Within MACE-MPA-0+D3(BJ) (machine-learned potential), a sheet of MoWS4 (space group C2/m) (2 layers) is found to have a cleaving energy of 0.51 J m⁻².